Simulation summary

r2SCAN+U run on orthorhombic MnGdRbO₃ [#63] finished: average volume per atom = 19 Å³/atom
DFT-r2SCAN run on orthorhombic Zn₅Au₄Ca₂ [#69] finished: average volume per atom = 19 Å³/atom
DFT-r2SCAN run on monoclinic Ac₂LaRb₃O₆ [#12] finished: average volume per atom = 21 Å³/atom
DFT-r2SCAN run on orthorhombic Ga₄CeNaS₈ [#70] finished: average volume per atom = 23 Å³/atom
DFT-r2SCAN run on tetragonal Zn₂Rh₂La [#139] finished: average volume per atom = 18 Å³/atom
DFT-r2SCAN run on V2Pd9Sn [P4/mmm] finished: average volume per atom = 15 Å³/atom
DFT-r2SCAN run on K3LuIr2O9 [P63/mmc] finished: average volume per atom = 14 Å³/atom
DFT-r2SCAN run on cubic ZnPdRhHf [#216] finished: average volume per atom = 16 Å³/atom